Computed values

monoclinic Na2TiSe3 in C2/c by r2SCAN+rVV10 → volume 24 A^3/atom
cubic MgPdP in F-43m by r2SCAN → volume 17 A^3/atom